DFT results

When A-La₂O₃ (-1% (0001) biaxial strain) is calculated with PET-MAD-S 1.6 (machine-learned potential), the strain energy is 2.445 meV/atom and the average in-plane normal stress (+ tensile, − compressive) is -2.466 GPa. We ran MACE-MPA-0+D3(BJ) (machine-learned potential) on CsSb₂Se₄ [P1̄] (+3% (001) biaxial strain) and found that its strain energy is 4.889 meV/atom and its average in-plane normal stress (+ tensile, − compressive) is 0.788 GPa. We ran r2SCAN meta-GGA on anatase-type ZrO2 [I41/amd] (+3% uniaxial strain along [001]) and found that its strain energy is 4.901 meV/atom and its σ (uniaxial, tension positive) is 3.919 GPa. We ran DFT (PBE) on Sn2SeTe [R-3m] (+4.5% shear strain between [1-100] and [0001]) and found that its strain energy is 8.487 meV/atom and its tangential stress is 2.029 GPa. When WS₂ [P6₃/mmc] (+1% [112̄0] uniaxial strain) is calculated with DFT-LDA, the strain energy is 1.301 meV/atom and the σ (uniaxial, tension positive) is 2.419 GPa. We ran DFT (PBE) on Ruddlesden-Popper Sr₃Mo₂O₇ [I4/mmm] (-2% (001) biaxial strain) (remark: doubtful) and found that its strain energy is 11.47 meV/atom. When ordered Sn₀.₂₅Si₀.₂₅Ge₀.₅ [Pmm2] (under biaxial strain of -3% in the (010) plane, other dimensions fixed) is calculated with PET-OMAD-S (machine-learned potential), the strain energy is 21.71 meV/atom and the average in-plane normal stress (+ tensile, − compressive) is -4.941 GPa. We ran PET-MAD-S 1.6 (machine-learned potential) on BiCl₃ [Pm3̄m] (-1% (001) biaxial strain) and found that its strain energy is 2.381 meV/atom and its average in-plane normal stress (+ tensile, − compressive) is -0.996 GPa.